Computed values

Crystal  Space group  System  Theory  Remark  Result
Sc in place of one Si atom 3.1 Å below the Ni-terminated δ-Ni2Si(100) surface  -  axes b < a < c  rev-vdW-DF2  this method missed its lab check on pure metals; run without spin, though it may be magnetic; metastable, as a structure with a displaced host atom lies lower  E$_{segr}$ from a like site at 3.5 Å depth to this site (negative if exothermic) -0.01 eV
N-terminated ε-TaN(10$\bar{1}$1) with one Ta atom 0.6 Å below the surface replaced by Pd  -  -  RPBE on rescaled rev-vdW-DF2 geometries  the same calculation in rev-vdW-DF2 missed its lab check on pure metals; reference state: metastable, as a structure with a displaced host atom lies over 1 eV lower  E$_{segr}$ from a like site at 3.7 Å depth to this site (negative if exothermic) -3.51 eV
CdSe  P6$_3$mc, no. 186  Cu_i at the I2 fault lying in the (0001) plane, q = +1  HSE06 on r2SCAN geometries (VASP)  not checked against measurements; uncertain by about 0.01 eV from the potential step across the fault  minimum segregation energy over sites in the planar fault, for the side of the polar fault on which the defect has the lower energy, negative if bound to the fault -0.015 eV
ScSi(010) slab with one Hf atom substituted at the Si site 0.4 Å below its Sc-terminated surface  -  c < a < b setting  r2SCAN+rVV10 on rescaled rev-vdW-DF2 geometries  the same calculation in rev-vdW-DF2 missed its lab check on pure metals; run without spin, though it may be magnetic; reference state: run without spin, though it may be magnetic  E$_{segr}$ from a like site at 5.4 Å depth to this site (negative if exothermic) -0.50 eV
ZrN  Fm$\bar{3}$m, no. 225  Ta_Zr at the (111) CTB with a cation twin plane  RPBE on r2SCAN geometries  not checked against measurements  segregation energy at the site closest to the fault plane (negative = bound) -0.109 eV
NiAl(100) slab with one B atom substituted at the Ni site 1.4 Å below its Al-terminated surface  -  B moves off-site on relaxation  RPBE on rescaled rev-vdW-DF2 geometries  the same calculation in rev-vdW-DF2 missed its lab check on pure metals  E$_{segr}$ from a like site at 4.3 Å depth to this site (negative if exothermic) -1.77 eV
TiN  Fm-3m  Cr on Ti's site at the coherent twin boundary through the cations on (111)  r2SCAN  not checked against measurements  segregation energy at the site closest to the fault plane (negative = bound) 0.592 eV; change in fault energy per 1% of sites, estimated for a dilute random solid solution 8.9 mJ/m²